Computed values

With DFT-PBE, we obtain for the (010) surface plane of ordered Ga$_{0.5}$Al$_{0.5}$BN$_2$ (Cm) (4.2 Å slab) (remark: doubtful: it includes the strain energy of another functional's geometry) a surface formation energy of 1.3 J m-2.
Calculations on the (001) surface plane of MnP-type PdSi (9.2 Å slab) with DFT-PBE (remark: doubtful: it includes the strain energy of another functional's geometry) yield a surface formation energy of 1.5 J m-2.
With RPBE, we obtain for the (001) surface plane of NiLaBN (P4/nmm) (22.4 Å slab) (remark: doubtful: it includes the strain energy of another functional's geometry) a surface formation energy of 0.6 J m-2.
With DFT-PBE, we obtain for the (001) surface plane of Nb$_2$TaC$_3$ (I4/mmm) (6.7 Å slab) (remark: doubtful: it includes the strain energy of another functional's geometry) a surface formation energy of 1.5 J m-2.